Calculated properties

At the r²SCAN level, Sr2YAgSe4 (space group P2/m, no. 10) shows a formation energy per atom of -1.84 eV per atom.
According to PBEsol, Cd2Be2S3Se (space group R3m, no. 160) (-1% strain applied along the [1-100] axis) has a total (electronic + ionic) dielectric constant of 9.3.
When unstrained MgSe (zinc blende, F-43m) is measured, the band gap is 4.05 eV (300 K). According to HSE06, wurtzite MgSe (uniaxial ε_[1-100] = +2.25%, ε⊥ = 0) has a calculated minimum direct energy gap of 3.491 eV, an energy relative to the unstrained structure of 3.155 meV/atom and a uniaxial stress σ (positive in tension) of 1.641 GPa.
According to PET-OMat-S (machine-learned potential), Rh2PtIn (space group P4/mmm, no. 123) has a G_Hill of 72.81 GPa, a VRH-averaged elastic modulus E of 193.6 GPa, a single-crystal elastic constant C11 of 264.4 GPa, a single-crystal elastic constant C12 of 132.7 GPa, a single-crystal elastic constant C13 of 167.7 GPa and a single-crystal elastic constant C33 of 239.4 GPa.
According to PBEsol, Fe8Co2SnSi (space group I4/mmm, no. 139) (remark: without LO-TO splitting) has a maximum zone-center phonon frequency (no LO-TO splitting) of 317 cm^-1.
At the r²SCAN level, YAg (space group P6_3/mmc, no. 194) (remark: doubtful) shows a Fermi-surface average of vF of 4.480 10⁵ m/s.
At the PBEsol level, ScPd2Au (space group P4/mmm) shows a calculated Eg of 0.00 eV.
At the QSGW level, Al3P2Sb (space group I-4m2, no. 119) shows a calculated Eg of 1.85 eV.